GGA-PBEsol gives Li6SbO5I (space group #216) a Poisson's ratio (Hill average) of 0.262, a longitudinal speed of sound in a polycrystal of 5.044 km/s, a transverse speed of sound in a polycrystal of 2.863 km/s and an elastic Debye temperature of 404.8 K. r²SCAN predicts that Lu3GeS2 (space group P-3m1) (on the lattice of Sc3GeS2) has a density of states within about 0.2 eV of the Fermi level of 0.285 states/eV per atom, a Drude plasma energy (mean over directions) of 4.262 eV, a Drude plasma energy (in the basal plane) of 4.493 eV, a Drude plasma energy (along c) of 3.758 eV, a resistivity times mean free path, ρλ (mean over directions) of 19.24 10⁻¹⁶ Ω m² and a resistivity times mean free path, ρλ (in the basal plane) of 17.29 10⁻¹⁶ Ω m². HSE predicts that NiSiS3 (space group #12) has a calculated band gap of 2.52 eV. GGA-PBEsol predicts that Zn2Sn2As3Sb (space group #5) (-0.8% biaxial strain in the (001) plane) has an energy relative to the unstrained cell of 1.035 meV/atom and a mean in-plane stress, positive in tension of -0.791 GPa. rVV10 gives Cd2ICl3 (space group Cm) a volume of 28.6 Å³/atom. MACE-MPA-0 (machine-learned potential) predicts that AlIn3PAsSb2 (space group #8) has a volume of 30.2 Å³/atom. HSE03 gives TaWTi2C4 (space group R3m) a calculated band gap of 0.00 eV. HSE gives CsNaSe (space group #187) an energy of formation of -1.13 eV/atom. r2SCAN-L gives Zn2WMoN4 (space group #187) a mean electron mass of 0.51 m_e. vdW-DF gives TiAgF6 (space group #2) a largest spin moment on one atom of 0.555 μB. r²SCAN gives AlBiS2 (space group #13) (remark: doubtful: it includes the strain energy of another functional's geometry) an energy of formation of -0.89 eV/atom. r²SCAN predicts that Ru3IrNi2 (space group #156) has a lowest optical phonon at the zone centre (negative if imaginary) of 76.16 cm⁻¹.